First-principles data

formula	symmetry	system	theory	remark	result
ordered Al₀.₈₇₅In₀.₁₂₅P₀.₇₅As₀.₂₅	C2, #5	Ru at the Al position (site 4 of 4), 1 out of 14	LDA	doubtful: the moment doesn't fit the electron count, so bands are partly filled on this k-mesh	net spin moment of the cell 0.555 μB; largest spin moment on one atom 0.266 μB
vacancy-ordered double perovskite Cs₂SnCl₆	Fm3̄m, #225	neutral vacant Cs site, calculated in a cell of 36 atoms	HSEsol	doubtful	net spin moment of the cell 1 μB